Calculated properties

Compound	System	Theory	Remark	Result
alpha-cristobalite SiO2 (101) surface, single silanol coverage 4.9 /nm²	reaction Hf-O-H* + ZnEt2 → Hf-O-ZnEt* + C2H6 (next cycle's ligand exchange; following O-H* + HfCl4 → O-HfCl3* + HCl and then O-HfCl3* + H2O → O-HfCl2(OH)* + HCl and then O-HfCl2(OH)* + H2O → O-HfCl(OH)2* + HCl and then O-HfCl(OH)2* + H2O → O-Hf(OH)3* + HCl; the grafted Hf is bonded to one O and one OH of the surface), 1.63 nm² cell	transition-state theory on r2SCAN+rVV10	this method missed its lab check on barriers	log10 of the surface reaction rate constant in s⁻¹, starting from the adsorbed state, at 300 °C 7.3; log10 of the surface reaction rate constant in s⁻¹, starting from the adsorbed state, at 400 °C 8.2
clean Si(001)-(2×1) apart from the reaction site	reaction AsHC(CH3)3* → AsH* + H* + CH2C(CH3)2(g) (β-hydride elimination; the group's β H atom goes to a surface Si atom that is two bonds from its site) at the two atoms of one dimer (Si-AsHC(CH3)3 and Si-H), 2.36 nm² cell	transition-state theory on rev-vdW-DF2//r2SCAN+rVV10	not checked against measurements; a bare dimer is flat rather than buckled in some state	common logarithm of the reaction rate constant over the barrier (s⁻¹) at T = 400 °C 2.1; common logarithm of the reaction rate constant over the barrier (s⁻¹) at T = 600 °C 4.6; common logarithm of the reaction rate constant over the barrier (s⁻¹) at T = 800 °C 6.2; common logarithm of the reaction rate constant over the barrier (s⁻¹) at T = 1000 °C 7.4
Si0.5Ge0.5(100)-(2×1):H (one H per dimer atom)	etch step (*Si)2(*SiH)Ge(OH) + H2O(g) + H2O(g) → (*Si)(*SiH)Ge(OH)2 + *SiH + H2O(g) (H2O breaking the Ge-Si back bond, with a second H2O as the proton's relay), at the Ge that starts bonded to O at 1.81, Si at 2.40, Si at 2.41 and Si at 2.46 Å, whose 2.41 Å bond breaks, 1.22 nm² cell	transition-state theory on rev-vdW-DF2//r2SCAN+rVV10	r2SCAN+rVV10 missed its lab check on barriers; one random arrangement of the alloy	log10 k (k in s⁻¹, reaction from the adsorbed state, 25 °C) -18.2; log10 k (k in s⁻¹, reaction from the adsorbed state, 250 °C) -5.5; log10 k (k in s⁻¹, reaction from the adsorbed state, 600 °C) 1.3